{"formula": "rhombohedral AgHF2 (silver bifluoride)", "sg": "R-3m", "case": "point defect V_{Ag}^0, 52-atom supercell", "xc": "PBE", "total spin moment per cell [Bohr magnetons]": 1, "largest single-site spin moment (m_max) [Bohr magnetons]": 0.076}
{"formula": "sellaite (magnesium fluoride)", "case": "point defect V_{F}^0, 24-atom supercell", "xc": "PBE", "total spin moment per cell [Bohr magnetons]": 1, "largest single-site spin moment (m_max) [Bohr magnetons]": 0.021}
{"formula": "orthorhombic LiAgCl2", "sg": "Pmn21", "case": "point defect H_{i}^0, +0.5% biaxial strain in the (001) plane, 32-atom supercell", "xc": "r2SCAN", "total spin moment per cell [Bohr magnetons]": 1, "largest single-site spin moment (m_max) [Bohr magnetons]": 0.171}
{"formula": "GaAlNP", "sg": "P3m1", "case": "neutral N vacancy (next to 1 Al and 3 Ga), 36-atom cell", "xc": "LDA", "remark": "doubtful", "total spin moment per cell [Bohr magnetons]": 0.376, "largest single-site spin moment (m_max) [Bohr magnetons]": 0.075}